First-principles data

compound	space group	functional	slope of E_g versus pressure [meV/GPa]	calculated V(dE_g/dV) [eV]	calculated slope of the minimum direct gap vs. ln(V/V_0) [eV]	log-log slope of magnetic moment versus volume	inverse volume compressibility [GPa]
orthorhombic BaCuTe₂O₇	Ama2	r²SCAN	11.4	-0.91	-1.11	0.00	79.5